At the LDA level, monoclinic Sc₆Bi₂SbS₃ (space group C2/m, monoclinic) (+1.6% [010] uniaxial strain) shows a calculated band gap E_g of 0.00 eV. At the CAM-B3LYP level, rhombohedral B₇P₂As₃Sb₂ (space group R3m, rhombohedral) (biaxially strained by +1.2% in the (112̄0) plane) shows a calculated minimum direct band gap of 4.784 eV, a strain energy per atom of 4.588 meV/atom and an average in-plane stress (σ_xx + σ_yy)/2 (tensile > 0) of 4.208 GPa. At the PET-MAD-S 1.6+D3(BJ) (machine-learned potential) level, weberite-type La₃TaO₇ (space group Cmcm, orthorhombic) (under uniaxial strain of -3% in the [010] direction, other dimensions fixed) shows a strain energy per atom of 6.994 meV/atom and a uniaxial tensile stress (negative in compression) of -5.228 GPa. At the PBEsol level, monoclinic CsKAuSb (space group P2₁/m, monoclinic) (at 2 GPa) (remark: without LO-TO splitting) shows a highest phonon wavenumber at q = 0 (without LO–TO splitting) of 191 cm⁻¹.